DFT results

Calculations on interstitial H near the interface of pseudomorphic Si on Si0.75Ge0.25(001) (Δz = 1.3 Å into Si from interface 1, 2 Si bonded in the +1 state, 1 Si in the -1 state) with HISS (remark: one site in one model; a metastable level in HSE06; the same calculation in HSE06 missed its lab check) yield an E(+1/0) − E$_{V}$, with E$_{V}$ of Si$_{0.75}$Ge$_{0.25}$ of 0.94 eV and an E(0/-1) − E$_{V}$, with E$_{V}$ of Si$_{0.75}$Ge$_{0.25}$ of 0.73 eV.